Calculated properties

At the DFT-r2SCAN level, OsAsTe (#14) shows a high-frequency dielectric constant of 16.21, a min ω_opt(Γ) of 101 1/cm and a maximum phonon frequency ω_max of 309 1/cm.